Calculated properties

r²SCAN+rVV10 run on ordered NbMo₀.₅W₀.₅O₅ in P-4m2 (remark: doubtful: it includes the strain energy of another functional's geometry) finished: mixing enthalpy with respect to P4/nmm NbMoO₅ and P4/nmm NbWO₅ = -1.383 meV/atom